Simulation summary

[DFT-r2SCAN] Ni4Ti2ZrSb4 (I-42m): unsigned quadrupole coupling constant (QCC) of Ti = 1.34 MHz, Ti NQR frequency ν_NQR (highest line) = 0.286 MHz, principal EFG component V_zz at the Ni site = -3.21 ×10²¹ V/m², electric field gradient asymmetry η at the nickel nucleus = 0.58, unsigned quadrupole coupling constant (QCC) of Ni = 12.6 MHz, Ni NQR frequency ν_NQR (highest line) = 6.62 MHz
[r²SCAN+rVV10] InBiSr2Te5 (Cmc2_1): principal EFG component V_zz at the Bi site = -11.9 ×10²¹ V/m², electric field gradient asymmetry η at the bismuth nucleus = 0.29, unsigned quadrupole coupling constant (QCC) of Bi = 122 MHz, Bi NQR frequency ν_NQR (highest line) = 20.1 MHz, principal EFG component V_zz at the In site = 6.96 ×10²¹ V/m², electric field gradient asymmetry η at the indium nucleus = 0.87